DFT results

crystal, space group, theory, calculated band gap Eg [eV]
Nb6GaPb, "Pm-3, cubic", DFT-LDA, 0.00
Cr2ZrTi2CN4, Imm2, PBEsol+DMFT, 0.00